Calculated properties

r2SCAN molecular dynamics run on clean (111)-oriented platinum surface, one impact of a neutral 6.8 eV Xe atom, incident at 30° from the normal, on a line that passes 1.75 Å from Pt at the top and 1.50 Å from Pt at the top, slab at 0 K (remark: one trajectory, not a mean) finished: Xe projectile depth at deepest penetration (from the topmost host atom, positive downward) = -1.70 angstrom, distance of closest approach between the projectile and any Pt atom = 2.23 angstrom, maximum E_recoil over all Pt atoms of the slab = 1.12 eV